O2 on Os(0001), with oxygen at 3/8 ML, beside the pair by the mean of r2SCAN and BEEF-vdW (remark: may be unconverged) => work function of the surface without the incoming O2 5.70 eV
O2 on O-precovered 1 ML Re/Ir(111) (3/4 ML O, -3.6% strain) by the mean of r2SCAN and BEEF-vdW (remark: may be unconverged) => work function of the surface without the incoming O2 6.37 eV